{"formula": "B12U(001) surface", "sg": "Fm-3m", "case": "7.4 Å film", "xc": "r2SCAN", "average nearest-neighbor distance [Å]": 1.746, "slab thickness d between the centres of the outermost atoms [Å]": 5.908, "shortest interatomic distance d_min [Å]": 1.624}
{"formula": "Ge6TaZr2(001) surface", "sg": "C222", "case": "13.9 Å film", "xc": "PBEsol", "density of electronic states g(E) within roughly 0.2 eV on either side of the Fermi level [states/eV per atom]": 0.489}
{"formula": "Co2Cu6Pd3Pt5", "sg": "P1", "xc": "PBEsol", "density of electronic states g(E) within roughly 0.4 eV on either side of the Fermi level [states/eV per atom]": 0.903, "spin polarization near the Fermi level [%]": -29.55, "maximum site-projected spin moment [μ_B]": 1.796}
{"formula": "Au5Zn2(001) surface", "sg": "C2/c", "case": "7.3 Å film", "xc": "r2SCAN+D3(BJ)-ATM", "remark": "doubtful", "density of electronic states g(E) within roughly 0.2 eV on either side of the Fermi level [states/eV per atom]": 0.286}
{"formula": "Cu2GeO4", "sg": "C2/c", "case": "zinc at the germanium position (ZnGe), 1 in 4", "xc": "MS2", "calculated largest energy gap near the Fermi level [eV]": 0.559, "calculated energy separation between the highest filled and lowest empty states [eV]": 0.000}
{"formula": "Co2FeNi2(110) surface", "sg": "I4mm", "case": "5.2 Å film", "xc": "HSE06", "calculated band-gap energy [eV]": 0.00}
{"formula": "BaFGaSb", "sg": "P4/nmm", "xc": "PBEsol", "remark": "without LO-TO splitting", "highest-frequency Γ mode without LO–TO splitting [cm⁻¹]": 202}
{"formula": "EuI4La", "sg": "C2/c", "case": "tellurium at the iodine position (TeI) (site 2 of 2), 1 in 16", "xc": "HSE06", "total magnetization of the cell [μ_B]": 27.67, "maximum site-projected spin moment [μ_B]": 6.988}
{"formula": "Ga6RhY2", "sg": "P-3", "case": "neutral vacancy on the yttrium sublattice (VY), 27-atom cell, from the pure elements", "xc": "HSE06", "remark": "doubtful: it includes the strain energy of another functional's geometry", "ΔEf [eV]": 2.93}
{"formula": "SrPdSn3", "sg": "I4mm", "case": "neutral Pd vacancy, 25-atom cell", "xc": "HSE06", "density of electronic states g(E) within roughly 0.4 eV on either side of the Fermi level [states/eV per atom]": 0.300}
{"formula": "NiSi2", "sg": "I4/mmm", "case": "cobalt at the nickel position (CoNi), under -0.75% of biaxial strain in the (001) plane, 1 in 8", "xc": "LDA", "density of electronic states g(E) within roughly 0.4 eV on either side of the Fermi level [states/eV per atom]": 0.250}
{"formula": "O8Sc2V3", "sg": "C2/m", "xc": "PBEsol", "remark": "without LO-TO splitting", "highest-frequency Γ mode without LO–TO splitting [cm⁻¹]": 697}
{"formula": "Ag2AsS4Tl(100) surface", "sg": "I222", "case": "10.0 Å film", "xc": "rSCAN", "remark": "doubtful: the cells may differ in a second way, such as a distortion that only some of them made, so their differences needn't come from the stated change", "calculated min. direct gap [eV]": 1.432}
{"formula": "CaCuLaTe3", "sg": "Cmcm", "case": "neutral vacancy on the calcium sublattice (VCa), 36-atom cell, from the pure elements", "xc": "HSE06", "remark": "doubtful: it includes the strain energy of another functional's geometry", "ΔEf [eV]": 5.14}
{"formula": "In6LaY", "sg": "P4/mmm", "case": "potassium at the lanthanum position (KLa), 1 in 4", "xc": "r2SCAN", "a [Å]": 4.705, "c-axis lattice parameter [Å]": 9.378, "average distance from the dopant site to its 12 nearest neighbors [Å]": 3.338, "relative variation of the volume per atom [%]": 0.399}
{"formula": "Au2RhSc", "sg": "P4/mmm", "case": "lutetium at the scandium position (LuSc), 1 in 8", "xc": "r2SCAN-L", "density of electronic states g(E) within roughly 0.4 eV on either side of the Fermi level [states/eV per atom]": 0.181}